Simulation summary

AM05 predicts that CMn2 in C2/m (spins up-down-up-down) (remark: doubtful: it includes the strain energy of another functional's geometry) has an energy relative to the ferromagnetically initialized state of 47.13 meV per Mn atom.